- monoclinic hafnium oxide, F–H complex (F_{O}–H_{i}), on the O site with 3 Hf neighbours at a mean 2.08 Å, net spin 0 μB at charge 0 and 1 μB at charge -1: HSE06 + one-dimensional multiphonon theory (remark: one charge is never the lowest (negative U); from an extrapolated curve; such values missed their lab check badly, and real capture can be far faster) direct NMP electron capture cross section, 300 K, charge state 0 1.3e-16 cm², direct NMP electron capture cross section, 150 K, charge state 0 5.6e-18 cm², direct NMP electron capture cross section, 450 K, charge state 0 5.3e-16 cm², C_n (300 K, direct multiphonon capture, defect charge q = 0 before capture) 1.2e-09 cm³/s, thermal activation energy of σ_n near 300 K, electron capture at q = 0 0.10 eV